Calculated properties

compound; symmetry; system; method; remark; result; lab value
IrNi5Cu2Al8; Cmmm; -; DFT (PBEsol); -; "unit-cell parameter a 5.827 Å; unit-cell parameter b 8.213 Å; c lattice constant 8.199 Å; mass per unit volume 7.013 g/cm^3; mean nearest-neighbour distance 2.497 Å; minimum first-shell coordination distance d_min of Ni 2.462 Å"; -
WSiC2; Cm; -; DFT (PBEsol); -; E_form 0.29 eV per atom; -
L12 NiFe3; -; +1% axial strain in the [001] direction; MACE-MPA-0 (machine-learned potential); -; volume 11.6 Å³ per atom; -
zinc-blende ZnS; F-43m; -; DFT (PBE); doubtful: it includes the strain energy of another functional's geometry; E_form -0.81 eV per atom; formation enthalpy = -205.98 kJ/mol, or -1.0674 eV/atom (298 K, more stable of two crystalline forms)